1. Sn5Ge4Si (Cm), neutral Sn vacancy (site 5 of 5), 30-atom cell, from the pure elements: HSE06 (remark: doubtful: it includes the strain energy of another functional's geometry) defect formation energy 3.1 eV
2. Lu8O8H7F (R3m, no. 160): HSE06 mass density 9.009 g/cm^3, average nearest-neighbor distance 2.210 angstrom, unit-cell parameter a 7.384 angstrom, lattice parameter c 18.20 angstrom, mean interatomic distance between fluorine and its 10 nearest neighbouring atoms 2.485 angstrom, mean interatomic distance between hydrogen and its 10 nearest neighbouring atoms 2.459 angstrom